Simulation summary

Calculations on thallium(I) hexafluorophosphate (R-3m, no. 166) (+1.6% (0001) biaxial strain) with DD-r²SCANH yield a theoretical VBM–CBM gap of 9.80 eV.
With HSE06, we obtain for β-NOTa (P2₁/c, no. 14) (+1.6% (010) biaxial strain) a theoretical VBM–CBM gap of 3.07 eV. Measurements on unstrained NOTa (P21/c) find a band gap of 2.29 eV.
With HISS+SOC, we obtain for full-Heusler HfPd₂Sn a theoretical VBM–CBM gap of 0.00 eV.
Calculations on InN₄ScY₂ (P4mm, no. 99) (+2% biaxial strain parallel to (001), zero out-of-plane strain) with SCAN0 yield a theoretical VBM–CBM gap of 2.51 eV.